First-principles data

β-Si₃N₄(0001) with 6.0 NH₂/nm² and 6.0 NH/nm², band of the symmetric Mo-Cl stretch of Cl bonded to Mo (one mode per cell) at the reacting site after the step N-H* + MoCl5 → N-MoCl4* + HCl, cell area 1.5 nm² by r2SCAN+rVV10 (remark: the product may have lower forms) → mean length of the bonds involved in the stretch 2.352 Å, Cartesian IFC between the bonded atoms in the bond direction 8.9 eV/Å²
Si(100)-(2×1), with one H on each dimer atom, band of the antisymmetric Al-C stretch of CH3 bonded to Al (mixed with the rock of CH3 bonded to Al; one mode per cell) at the reacting site after the step Si-H* + AlMe3 → Si-AlMe2* + CH4, 1.2 nm² cell by rev-vdW-DF2 (remark: the product may have lower forms) → mean length of the bonds involved in the stretch 1.964 Å
hydroxylated α-Al₂O₃(0001) slab bearing 15.3 bridging OH per square nanometer of surface, band of the C-H stretch of CH3 bonded to O (one mode per cell) at the reacting site after the step O-H* + Hf(MeCp)2Me(OMe) → O-Hf(MeCp)2(OMe)* + CH4, cell area 1.4 nm² by r2SCAN+rVV10 (remark: the product may have lower forms) → mean length of the bonds involved in the stretch 1.098 Å, Cartesian IFC between the bonded atoms in the bond direction 28.1 eV/Å²
amorphous SiO2 with 4.1 OH per nm², band of the antisymmetric C-H stretch of CH3 bonded to N (the highest in wavenumber of 3 such; one mode per cell) at the reacting site after the step O-H* + O-Hf(C5H5)(NMe2)2* → (O)2Hf(C5H5)(NMe2)* + HNMe2 (earlier: HfCp(NMe2)3 binds at O-H and loses NMe2 as HNMe2), 1.5 nm² cell by rev-vdW-DF2 (remark: one small patch, and a learned potential made the glass; the product may have lower forms) → mean length of the bonds involved in the stretch 1.100 Å
bare ruthenium (0001) substrate, band of the B-F stretch of F bonded to B (one mode per cell) at the reacting site before the step F* + BF2* → BF3 (earlier: BF3 dissociates at its bond to F), cell area 1.0 nm² by rev-vdW-DF2 → mean length of the bonds involved in the stretch 1.330 Å
Ge(100)-(2×1), with one H on each dimer atom, band of the C-H stretch of CH2 bonded to C and N (the higher in wavenumber of 2 such; one mode per cell) at the reacting site after the step Ge-H* + Hf(NEtMe)4 → Ge-Hf(NEtMe)3* + HNEtMe, 1.3 nm² cell by rev-vdW-DF2 (remark: the product may have lower forms) → mean length of the bonds involved in the stretch 1.104 Å
hydroxylated m-HfO₂(1̄11) with 2.3 terminal and 2.3 bridging OH groups per nm², band of the antisymmetric Hf-O stretch of O bonded to three Hf (mixed with the skeletal bend at Hf bonded to seven O; antisymmetric Hf-O stretch of O bonded to two Hf; one mode per cell) at the reacting site after the step (O)2HfCl2* + H2O → (O)2HfCl(OH)* + HCl (earlier: HfCl4 binds at O-H and loses Cl as HCl, then the grafted group loses Cl as HCl to another O-H), cell area 1.3 nm² by rev-vdW-DF2 (remark: the product may have lower forms) → mean length of the bonds involved in the stretch 1.961 Å
AlN(101̄0) passivated with one NH₂ group on every outermost Al and one H atom on every outermost N, band of the C-H stretch of CH2 bonded to C and N (the highest in wavenumber of 3 such; one mode per cell) at the reacting site after the step N-H* + Hf(NEtMe)4 → N-Hf(NEtMe)3* + HNEtMe, cell area 0.9 nm² by r2SCAN+rVV10 (remark: the product may have lower forms) → mean length of the bonds involved in the stretch 1.097 Å
H-terminated Si₀.₅Ge₀.₅(100)-(2×1) (one H per dimer atom), band of the Ge-H stretch of GeH bonded to Ge and two Si (one mode per cell) at the reacting site after the step Si-H* + Hf(NMe2)4 → Si-Hf(NMe2)3* + HNMe2, cell area 1.2 nm² by r2SCAN+rVV10 (remark: one random arrangement of the alloy; the product may have lower forms) → mean length of the bonds involved in the stretch 1.544 Å, Cartesian IFC between the bonded atoms in the bond direction 14.7 eV/Å²
clean GaN(0001)-2×2 with Ga adatoms, band of the O-H stretch of OH bonded to Ga (one mode per cell) at the reacting site after the step H2O(g) → OH* + H* (at an adatom and the nearest rest atom (bare Ga and bare Ga)), cell area 1.0 nm² by DFT-PBEsol (remark: the product may have lower forms) → mean length of the bonds involved in the stretch 0.976 Å
zinc-blende ZnS(110), with one H2S for each top Zn, a third of them split into SH and H, band of the S-H stretch of SH2 bonded to Zn (the 4th highest in wavenumber of 6 such; one mode per cell), 1.2 nm² cell by DFT-PBEsol → mean length of the bonds involved in the stretch 1.393 Å
H-terminated 4H-SiC(112̄0) (apart from the reaction site), band of the Si-H stretch of SiH bonded to three C (the lower in wavenumber of 2 such; one mode per cell) at the reacting site before the step SiH4(g) → SiH3* + H* (at two bonded surface atoms (bare Si and bare C)), cell area 1.1 nm² by r2SCAN+rVV10 → mean length of the bonds involved in the stretch 1.494 Å, Cartesian IFC between the bonded atoms in the bond direction 15.0 eV/Å²
bare molybdenum (110) substrate, band of the symmetric N-H stretch of NH2 bonded to two Mo (one mode per cell) at the reacting site after the step NH3 → NH2* + H* (NH3 dissociates at a bond to H), cell area 1.1 nm² by r2SCAN+rVV10 (remark: the product may have lower forms) → mean length of the bonds involved in the stretch 1.016 Å, Cartesian IFC between the bonded atoms in the bond direction 39.7 eV/Å²
hydroxylated m-ZrO₂(1̄11) (4.5 μ-OH per nm²), band of the symmetric Si-C stretch of CH3 bonded to Si (one mode per cell) at the reacting site after the step O-H* + SiMe3(NMe2) → O-SiMe3* + HNMe2, cell area 1.3 nm² by r2SCAN+rVV10 (remark: the product may have lower forms) → mean length of the bonds involved in the stretch 1.867 Å, Cartesian IFC between the bonded atoms in the bond direction 14.7 eV/Å²